DFT results

* orthorhombic LaNiAl (Pnma): r²SCAN crystal density 6.24 g/cm3, decomposition energy (negative if stable) 29 meV/atom, cohesive energy 4.56 eV atom⁻¹, N(EF) 0.30 per eV per atom